InGa3Se3S (P3m1)
functional: DFT-LDA
theoretical Eg: 0.52 eV

CoPt2Al (P3m1), at p = 10 GPa
functional: DFT (PBEsol)
magnetization M: 0.31 μ_B/atom

Nb3CN2 (C2/m), +2.4% uniaxial strain along [001]
functional: r2SCAN meta-GGA
average volume per atom: 11.0 Å³ per atom

B2NP (R3m)
functional: GFN1-xTB (tight binding)
bulk modulus B: 214 GPa

CdZnGa4O8 (F-43m), -2.4% [110] uniaxial strain
functional: DFT (PBE)
remark: doubtful
hole effective mass (harmonic mean over directions): 1.905 mₑ

LaLuO3 (P3m1), under biaxial strain of -1% in the (0001) plane
functional: r2SCAN meta-GGA
average volume per atom: 14.5 Å³ per atom

Pt3PdSi4 (Pm)
functional: DFT (PBEsol)
shortest bond length from Pt to its first coordination sphere: 2.416 Å
longest Pt–X distance (X = first-shell neighbor): 2.912 Å

PtPd2NiGe4 (Pm), -4.5% biaxial strain in the (001) plane
functional: AM05
average DOS within approximately ±0.2 eV of the Fermi level: 0.359 states/eV per atom
strain energy per atom: 41.68 meV/atom
average in-plane stress (σxx + σyy)/2 (tensile > 0): -9.539 GPa